First-principles data

Q: What does r2SCAN meta-GGA give for tetragonal FeIr4Zn2Ge [P4/mmm]?
A: The calculated band gap is 0.00 eV.